Simulation summary

According to r2SCAN+U, Li2Ni3F8 (space group Pmna) has a ΔH_f of -2.5 eV atom⁻¹.
At the r²SCAN level, RbPt4Si (space group Cmcm, No. 63) (NSP calculation) shows a ΔH_f of -0.5 eV atom⁻¹.
At the r2SCAN+U level, SrCoTi2O6 (space group R3, No. 146) shows a ΔH_f of -2.9 eV atom⁻¹.
According to r²SCAN, YCoSn (space group Pnma, No. 62) (NSP calculation) has a ΔH_f of -0.4 eV atom⁻¹.